InGa6Sb7 (space group R3m), neutral interstitial Cu, 42-atom cell, from the pure elements | r²SCAN+SOC (remark: doubtful) | defect formation energy 1.56 eV
CuN3C3H4Cl (space group P-1), neutral Cu-on-C antisite (site 1 of 3), 24-atom cell, from the pure elements | r²SCAN+D3(BJ) | defect formation energy 2.96 eV
Ca3La5Se8 (space group R-3m), neutral Ca-on-Se antisite (next to 3 Ca and 3 La), 32-atom cell, from the pure elements | r²SCAN | defect formation energy 7.42 eV
GeC (space group P2/m), neutral interstitial O, 32-atom cell, Ge-rich | r²SCAN+D3(BJ) | defect formation energy -2.28 eV
CaMgZn2Al2 (space group P-3m1), neutral Ca-on-Mg antisite, 36-atom cell, from the pure elements | r²SCAN | defect formation energy -0.13 eV
Sc4CNSe2 (space group P2/m), neutral N-on-C antisite, 32-atom cell, from the pure elements | HSE (remark: doubtful: it includes the strain energy of another functional's geometry) | defect formation energy -1.66 eV
Sc2HfIr9 (space group P4/mmm), neutral Ir-on-Sc antisite, 24-atom cell, from the pure elements | MACE-MPA-0 (machine-learned potential) | defect formation energy 2.49 eV
InGa2Al2N5 (space group I4mm), neutral In vacancy, 50-atom cell, from the pure elements | r²SCAN+SOC | defect formation energy 3.66 eV
In5Ga3As8 (space group Pm), neutral missing As atom (site 5 of 8), 32-atom cell, from the pure elements | r²SCAN | defect formation energy 2.82 eV
La3Cu8Zn (space group P3m1), neutral missing La atom (next to 12 Cu and 4 La), 36-atom cell, from the pure elements | PET-OMAD-S (machine-learned potential) | defect formation energy 1.38 eV
Sb3Te2S (space group P-3m1), neutral missing Sb atom (site 2 of 3), 48-atom cell, from the pure elements | rVV10 (remark: doubtful) | defect formation energy 1.53 eV
BaZnCl4 (space group Pbcn), neutral Cl self-interstitial, 24-atom cell, from the pure elements | HSE (remark: doubtful: it includes the strain energy of another functional's geometry) | defect formation energy 1.20 eV
HfNb2V3N6 (space group P3m1), neutral Hf-on-V antisite (site 2 of 3), 48-atom cell, from the pure elements | SevenNet-l3i5 (machine-learned potential) | defect formation energy -1.95 eV
La2PdNi3As4 (space group P-4m2), neutral missing La atom, 30-atom cell, from the pure elements | SevenNet-l3i5 (machine-learned potential) | defect formation energy 4.00 eV
SrCa3Zn8 (space group P3m1), neutral missing Zn atom (site 2 of 4), 36-atom cell, from the pure elements | PET-OMat-S (machine-learned potential) | defect formation energy 0.87 eV
MgSc2Ge2 (space group P4/mbm), neutral missing Mg atom, 30-atom cell, from the pure elements | r²SCAN+SOC (remark: doubtful: it includes the strain energy of another functional's geometry) | defect formation energy 1.90 eV
Ni2AuIn2 (space group P3m1), neutral Ni vacancy (next to 4 Au, 4 In and 3 Ni), 30-atom cell, from the pure elements | SevenNet-0 (machine-learned potential) | defect formation energy 0.35 eV
Hf10PtSb5 (space group C2), neutral H interstitial, 32-atom cell, from the pure elements | r²SCAN+SOC (remark: doubtful: it includes the strain energy of another functional's geometry) | defect formation energy -0.71 eV
Sr10Si10O (space group C2/m), neutral interstitial N, 42-atom cell, from the pure elements | PET-MAD-S 1.6 (machine-learned potential) | defect formation energy -1.13 eV
La2Pt2SbP (space group P3m1), neutral P-on-Pt antisite (next to 3 Sb), 24-atom cell, from the pure elements | HSE (remark: doubtful: it includes the strain energy of another functional's geometry) | defect formation energy 2.21 eV
Hf2ZrFe9 (space group R-3m), neutral missing Fe atom (site 2 of 3), 36-atom cell, from the pure elements | r²SCAN (remark: doubtful: it includes the strain energy of another functional's geometry) | defect formation energy 1.79 eV
MoNi8 (space group I4/mmm), neutral Mo-on-Ni antisite (next to 2 Mo and 10 Ni), 27-atom cell, Mo-rich | r²SCAN | defect formation energy 0.63 eV
Mg3Cd3S5Se (space group Pm), neutral missing Cd atom (next to 3 S and 1 Se), 24-atom cell, from the pure elements | r²SCAN | defect formation energy 4.38 eV
LaGaSe2 (space group Pmn2_1), neutral missing Ga atom, 32-atom cell, from the pure elements | HSE (remark: doubtful: it includes the strain energy of another functional's geometry) | defect formation energy 1.19 eV